compound, system, functional, remark, result
initially clean Ge(100)-p(2×2) with buckled dimers after adsorption of 3.1 N atoms per nm², "reaction 1/2 N2(g) → N(surface), 1.28 nm² supercell", HSE06//r2SCAN+rVV10, "r2SCAN+rVV10 missed its lab check on metals; a rebuilt layer, which a real surface needn't reach", "coverage-averaged reaction energy, 0 → this coverage 0.32 eV; mean ΔE_rxn from 1.6 nm⁻² up to this coverage 0.22 eV"
"initially bare bixbyite In2O3(111), after adsorbing 6.8 H per nm²", "reaction H(g) → H(surface), 1.78 nm² cell", HSE06//r2SCAN+rVV10, "not checked against measurements; a rebuilt layer, which a real surface needn't reach; electrons probably enter the slab's conduction band, so it's sensitive to the cell and method; its electronic state is in doubt", "coverage-averaged reaction energy, 0 → this coverage -2.54 eV"
"initially bare monoclinic ZrO2(-111), after replacing 3.0 O per nm² by 2 Br each", "reaction O(surface) + 2 HBr(g) → 2 Br(surface) + H2O(g), 1.33 nm² cell", RPBE//r2SCAN+rVV10, not checked against measurements, "coverage-averaged reaction energy, 0 → this coverage -0.76 eV; mean ΔE_rxn from 1.5 nm⁻² up to this coverage -0.28 eV"
"Cl-covered Cu(110) at a coverage of 8.4 Cl atoms/nm², starting from the clean surface", "reaction 1/2 Cl2(g) → Cl(surface), 0.72 nm² supercell", rev-vdW-DF2//r2SCAN+rVV10, r2SCAN+rVV10 missed its lab check, "coverage-averaged reaction energy, 0 → this coverage -1.98 eV; mean ΔE_rxn from 5.6 nm⁻² up to this coverage -1.48 eV"
"Cl-covered Ag(100) at a coverage of 0.8 Cl atoms/nm², starting from the clean surface", "reaction Cl(g) → Cl(surface), 1.33 nm² supercell", rev-vdW-DF2//r2SCAN+rVV10, r2SCAN+rVV10 missed its lab check, "coverage-averaged reaction energy, 0 → this coverage -3.19 eV"
"Si0.5Ge0.5(100), with OH on each dimer's Si and H on its Ge, on alternate sides of the row, after replacing 1.6 OH per nm² by F", "reaction OH(surface) + HF(g) → F(surface) + H2O(g), 1.23 nm² cell", HSE06//r2SCAN+rVV10, r2SCAN+rVV10 missed its lab check on metals; one random arrangement of the alloy, "coverage-averaged reaction energy, 0 → this coverage -0.42 eV; mean ΔE_rxn from 0.8 nm⁻² up to this coverage -0.43 eV"
"initially clean anatase TiO2(101) after substitution of 0.9 O atoms per nm², each by 2 Br", "reaction O(surface) + Br2(g) → 2 Br(surface) + 1/2 O2(g), 1.16 nm² supercell", RPBE//r2SCAN+rVV10, not checked against measurements, "coverage-averaged reaction energy, 0 → this coverage 1.07 eV"
HCl-adsorbed aminated monoclinic HfO2(001) (7.6 HCl/nm² on a surface with 3.8 bridging NH2/nm² and 3.8 bridging OH/nm²), "reaction HCl(g) → HCl(surface, split or whole), 1.05 nm² supercell", HSE06//r2SCAN+rVV10, "not checked against measurements; a rebuilt layer, which a real surface needn't reach; the starting surface has a lower form", "coverage-averaged reaction energy, 0 → this coverage -1.16 eV; mean ΔE_rxn from 5.7 nm⁻² up to this coverage -1.07 eV"